Calculated properties

With GGA-PBEsol, we obtain for Li$_2$TaNbO$_6$ in R$\bar{3}$, #148 (ε$_{biax}$ = +4.5% in the (0001) plane) an out-of-plane strain normal to (0001) of -3.032 %. Calculations on Na$_2$Be$_3$S$_4$ in P$\bar{6}$m2, #187 (ε$_{biax}$ = +1.2% in the (0001) plane) with GGA-PBEsol yield an out-of-plane strain normal to (0001) of -0.524 %. With r²SCAN, we obtain for ZnCd$_5$Te$_6$ in P31m, #157 (ε$_{biax}$ = +1% in the (0001) plane) an out-of-plane strain normal to (0001) of -0.688 %. Calculations on W$_2$N (ditungsten nitride) in P$\bar{3}$1m, #162 (ε$_{biax}$ = +1% in the (0001) plane) with GGA-PBE yield an out-of-plane strain normal to (0001) of -1.297 %. Calculations on ordered Si$_{0.5}$Ge$_{0.5}$ in P$\bar{3}$m1, #164 (ε$_{biax}$ = -1.2% in the (0001) plane) with GGA-PBEsol yield an out-of-plane strain normal to (0001) of 0.406 %. With GGA-PBEsol, we obtain for AlInGa2O6 in P-3m1 (-0.5% biaxial strain in the (0001) plane) an out-of-plane strain normal to (0001) of 0.402 %. Calculations on NbSeTe in P3m1 (-1.2% biaxial strain in the (0001) plane) with PBE+D3(BJ) yield an out-of-plane strain normal to (0001) of 0.665 %. Calculations on GaAlAsSb in P3m1, #156 (ε$_{biax}$ = -2% in the (0001) plane) with GGA-PBEsol yield an out-of-plane strain normal to (0001) of 0.948 %. Calculations on 211 MAX phase vanadium aluminum carbide (ε$_{biax}$ = -2% in the (0001) plane) with r²SCAN yield an out-of-plane strain normal to (0001) of 1.183 %. With GGA-PBEsol, we obtain for SrTiNi$_2$Bi$_2$ in R3m, #160 (ε$_{biax}$ = +1.6% in the (0001) plane) an out-of-plane strain normal to (0001) of -1.645 %. With GGA-PBEsol, we obtain for Sb$_2$FeGaO$_6$ in R3, #146 (ε$_{biax}$ = -1% in the (0001) plane) an out-of-plane strain normal to (0001) of 0.316 %. Calculations on LaLuAl$_2$O$_6$ in R32, #155 (ε$_{biax}$ = +1.2% in the (0001) plane) with GGA-PBEsol yield an out-of-plane strain normal to (0001) of -0.592 %. With GGA-PBEsol, we obtain for Ga$_2$Al$_2$Sb$_3$P in P3m1, #156 (ε$_{biax}$ = +1.5% in the (0001) plane) an out-of-plane strain normal to (0001) of -0.707 %. With GGA-PBEsol, we obtain for hexagonal lanthana in P$\bar{3}$m1, #164 (ε$_{biax}$ = -1% in the (0001) plane) an out-of-plane strain normal to (0001) of 1.289 %. Calculations on HfTiSi$_2$C$_4$ in P3m1, #156 (ε$_{biax}$ = +3% in the (0001) plane) with GGA-PBE yield an out-of-plane strain normal to (0001) of -1.589 %. Calculations on MoSeS (molybdenum sulfide selenide) in P$\bar{6}$m2, #187 (ε$_{biax}$ = +1.5% in the (0001) plane) with PBE+D3(BJ) yield an out-of-plane strain normal to (0001) of -0.543 %.